hawleyite (cadmium sulphide), interstitial C atom / DD-RSH-CAM (remark: a lower state may be missing; this method missed its lab check) / (4+/3+) CTL above the VBM 0.57 eV / (4+/3+) CTL below the CBM 2.11 eV / (3+/+) CTL above the VBM 1.29 eV / (3+/+) CTL below the CBM 1.39 eV / (+/0) CTL above the VBM 1.86 eV / (+/0) CTL below the CBM 0.82 eV